Calculated properties

With r2SCAN, we obtain for the bound vacancy–fluorine pair in W (wolfram) (Im-3m) (F at a site neighboring 5 W) a minimum F-W distance of 2.21 Å and a distance from F to the nearest ideal W lattice site (vacant) of 1.03 Å.